Simulation summary

r²SCAN run on Sc₂AgGa₃ [Pmm2, #25] finished: heat of formation = -0.57 eV/atom
r2SCAN+rVV10 run on Ag2ZnSnS4 [I-42m], +1.5% biaxial strain in the (001) plane finished: V/N = 22.8 Å3/atom
r²SCAN run on Sc9Ni2Pd [Immm] finished: V/N = 20.4 Å3/atom
r²SCAN run on TaVIr₂O₈ [Immm, #71], ε_biax = +0.5% in the (001) plane finished: a-axis length = 6.216 Å, lattice parameter b = 6.478 Å, c lattice constant = 6.489 Å, ρ_calc = 9.461 g/cm³, avg. NN distance r_NN = 1.977 Å, shortest Ir–neighbor distance in the first coordination shell = 1.994 Å
SevenNet-l3i5 (machine-learned potential) run on FeB-type titanium monosilicide, ε_biax = -0.5% in the (001) plane finished: min. optical phonon freq. at Γ (imag. as negative) = 156.2 cm-1
HSE06 run on Ca₃Lu₄O₉ [R32, #155] finished: heat of formation = -3.32 eV/atom
HSE06+D3(BJ) run on Sn2TiS3Se3 [P3m1], at 2 GPa finished: calculated electronic band gap = 0.74 eV
r²SCAN run on BeZn3Te4 [P-4m2] finished: min. optical phonon freq. at Γ (imag. as negative) = 51.42 cm-1, average lattice thermal conductivity at room temperature = 14.37 W/m·K, lattice thermal conductivity perpendicular to the c axis at room temperature = 15.27 W/m·K, κ_ph ∥ c at room temperature = 12.56 W/m·K, κ_l,avg (300 K, no isotope scattering) = 15.04 W/m·K
r²SCAN run on ullmannite-type IrBiTe finished: V/N = 23.6 Å3/atom
PBEsol run on Pt₂Te [P6₃/mmc, #194], +1.5% strain applied along the [11̄00] axis finished: min. optical phonon freq. at Γ (imag. as negative) = 55.92 cm-1
PBEsol run on ZrGaGe₂ [I4/mmm, #139] finished: min. optical phonon freq. at Γ (imag. as negative) = 90.94 cm-1
HSE06 run on Cs2Rb2BeAsP [R3m], +2.25% biaxial strain in the (0001) plane finished: calculated electronic band gap = 1.32 eV